Calculated properties

r2SCAN+rVV10 predicts that cubic IrZnAl2 (Fm-3m) has a magnetic moment per atom of 0.00 μB per atom. DFT-r2SCAN gives cubic Th3Ni3Sb4 (I-43d) an ε∞ (r2SCAN) of 23.41. DFT-HSE06 predicts that orthorhombic YMnWO6 (Pna2_1) has a calculated band-gap energy of 2.45 eV. DFT-r2SCAN predicts that rhombohedral Sr3MoO6 (R-3) has an E_f of -2.85 eV per atom. r2SCAN+rVV10 predicts that Hg3Mo8Se16 (P-3m1) has a density of 7.25 g/cm3, a decomposition energy ΔEd (compound minus competing phases) of 23 meV atom⁻¹ and a cohesive energy of 4.11 eV per atom. DFT-r2SCAN predicts that a neutral cobalt monovacancy in orthorhombic Nb10Co2Pt3 (Pmn2_1) has a total magnetic moment change ΔM upon vacancy formation of 1.33 Bohr magnetons. DFT-r2SCAN gives tetragonal TaNi12Ge3 (P4/mmm) a magnetic moment per atom of 0.00 μB per atom. DFT-r2SCAN gives a (001)-oriented surface of orthorhombic Mo3OsPt2 (Pmma) (slab: large) a ΔE_ads(H2O) at the r²SCAN level of -0.60 eV, a ΔE_ads(NH3) at the r²SCAN level of -1.09 eV and a r2SCAN adsorption energy difference (H2O minus NH3) of 0.50 eV. r2SCAN+rVV10 predicts that trigonal W4Sb3As3Te2Se6 (P3) has a magnetic moment per atom of 0.00 μB per atom. r2SCAN+rVV10 gives orthorhombic Ag2HgSnTe4 (Pmn2_1) a V/N of 33.3 Å³ per atom. DFT-r2SCAN predicts that monoclinic Li2MgHf2N4 (Pm) has a density of 7.56 g/cm3, a decomposition energy ΔEd (compound minus competing phases) of 76 meV atom⁻¹ and a cohesive energy of 5.53 eV per atom. DFT-r2SCAN predicts that monoclinic Sc6Se5S (C2/m) has a bulk elastic modulus of 84 GPa. DFT-r2SCAN predicts that orthorhombic Lu2Hf3 (Cmcm) has an electron-phonon resistivity at 300 K of 89.1 μΩ-cm. r2SCAN+DMFT at 600 K gives rock-salt manganese mononitride (double counting: following, kelvin: 600) a minimum of the magnetic-ion character at the VBM and at the CBM (DMFT, 0 if gapless or if the gap is set by a wide band) of 0.00 %. the study of adsorption in HSE06 (starting from r2SCAN+rVV10's structures) predicts that a (001)-oriented surface of monoclinic Na4CuSc2In3ZrS12 (C2/m) (slab: large) has a ΔE_ads(CO) at the HSE06 level of -0.81 eV. DFT-r2SCAN gives monoclinic LiBeAlSi3As6 (P2_1) a bulk elastic modulus of 71 GPa.